First-principles data

Formula & Space group & Case & Method & Result \\
\hline
Zr2As3Se & P4mm & - & r²SCAN+rVV10 & mass density 6.96 g/cm3; signed distance to the hull of all other phases (positive above) 34 meV/atom; cohesive energy E$_{c}$ 5.09 eV/atom; density of states at the Fermi energy 0.20 per eV per atom \\
Nb5Ge & Cmmm & - & BEEF-vdW & mass density 8.41 g/cm3; signed distance to the hull of all other phases (positive above) 65 meV/atom; density of states at the Fermi energy 0.82 per eV per atom \\
orthorhombic Sc$_{9}$Te$_{2}$ (scandium telluride) & Cmc2$_{1}$, #36 & - & r²SCAN+rVV10 & mass density 4.20 g/cm3; signed distance to the hull of all other phases (positive above) 0 meV/atom; cohesive energy E$_{c}$ 4.42 eV/atom; density of states at the Fermi energy 0.68 per eV per atom \\
KAg11V12F72 & C2/m & - & r2SCAN meta-GGA & mass density 3.86 g/cm3; signed distance to the hull of all other phases (positive above) 11 meV/atom; cohesive energy E$_{c}$ 4.17 eV/atom \\
monoclinic Ti$_{9}$Hf$_{18}$C$_{27}$N & C2/m, #12 & no spin & r2SCAN meta-GGA & mass density 10.32 g/cm3; cohesive energy E$_{c}$ 7.66 eV/atom; density of states at the Fermi energy 0.136 per eV per atom \\
rhombohedral In$_{2}$MgGeO$_{6}$ & R3, #146 & - & r2SCAN meta-GGA & mass density 6.38 g/cm3; signed distance to the hull of all other phases (positive above) 39 meV/atom; cohesive energy E$_{c}$ 4.78 eV/atom \\
cubic V$_{3}$GaH$_{3}$ (vanadium gallium hydride) & Pm$\bar{3}$n, #223 & - & r2SCAN meta-GGA & mass density 6.08 g/cm3; signed distance to the hull of all other phases (positive above) 9 meV/atom; cohesive energy E$_{c}$ 3.68 eV/atom; density of states at the Fermi energy 0.34 per eV per atom \\
hexagonal Ca$_{2}$Rh$_{12}$Si$_{7}$ (calcium rhodium silicide) & P$\bar{6}$, #174 & - & r2SCAN meta-GGA & mass density 8.14 g/cm3; signed distance to the hull of all other phases (positive above) -19 meV/atom; cohesive energy E$_{c}$ 5.79 eV/atom; density of states at the Fermi energy 0.46 per eV per atom \\
monoclinic TiNbTe$_{4}$ (titanium niobium telluride) & P2/m, #10 & - & vdW-DF3-opt2 & mass density 6.88 g/cm3; signed distance to the hull of all other phases (positive above) 29 meV/atom; density of states at the Fermi energy 0.66 per eV per atom \\
monoclinic TaSn$_{7}$Ag$_{16}$Te$_{16}$Se$_{8}$ & Pm, #6 & - & r²SCAN+rVV10 & mass density 6.06 g/cm3; signed distance to the hull of all other phases (positive above) 92 meV/atom; cohesive energy E$_{c}$ 3.17 eV/atom; density of states at the Fermi energy 0.02 per eV per atom \\
orthorhombic Ti$_{3}$VO$_{8}$ (titanium vanadium oxide) & C222, #21 & - & r²SCAN+U & mass density 3.90 g/cm3; signed distance to the hull of all other phases (positive above) 109 meV/atom \\
triclinic intermetallic Hg$_{8}$Bi & P$\bar{1}$, #2 & - & DFT-LDA & mass density 13.86 g/cm3; signed distance to the hull of all other phases (positive above) 13 meV/atom; density of states at the Fermi energy 0.32 per eV per atom \\
K2GeAs2 & Ibam & - & r2SCAN meta-GGA & mass density 3.23 g/cm3; signed distance to the hull of all other phases (positive above) -30 meV/atom; cohesive energy E$_{c}$ 2.78 eV/atom \\
rhombohedral Zr$_{3}$TiN$_{4}$ (zirconium titanium nitride) & R$\bar{3}$m, #166 & - & r2SCAN meta-GGA & mass density 6.86 g/cm3; signed distance to the hull of all other phases (positive above) 48 meV/atom; cohesive energy E$_{c}$ 7.02 eV/atom; density of states at the Fermi energy 0.34 per eV per atom \\
tetragonal LaMnFeGe$_{2}$ (lanthanum manganese iron germanide) & I$\bar{4}$m2, #119 & - & r2SCAN meta-GGA & mass density 6.93 g/cm3; signed distance to the hull of all other phases (positive above) 37 meV/atom; cohesive energy E$_{c}$ 4.45 eV/atom; density of states at the Fermi energy 0.20 per eV per atom \\
rhombohedral Sc$_{8}$C$_{3}$N & R$\bar{3}$m, #166 & - & r²SCAN+rVV10 & mass density 3.33 g/cm3; signed distance to the hull of all other phases (positive above) -1 meV/atom; cohesive energy E$_{c}$ 5.96 eV/atom; density of states at the Fermi energy 0.40 per eV per atom \\